Formula, Case, Method, Remark, ¹⁷O NMR quadrupolar coupling parameter C_Q [MHz], Quadrupolar asymmetry
low-density amorphous InGaZnO4 (5.24 g/cm³), "O atom (bonded to 1 In and 2 Zn at 1.83 to 2.11 Å), quenched, defect-free, sample ID 6", r2SCAN, such values missed their lab check; a learned potential made the glass, 5.12, 0.35